an isolated pair of neutral K and Co atoms, lowest electronic state found, relative to the separate atoms by scalar-relativistic ωB97M-V (remark: not checked against measurements) → interaction potential at an internuclear distance of 1.8 Å 2.030 eV, interaction potential at an internuclear distance of 2 Å 0.742 eV, interaction potential at an internuclear distance of 2.2 Å -0.035 eV, interaction potential at an internuclear distance of 2.4 Å -0.515 eV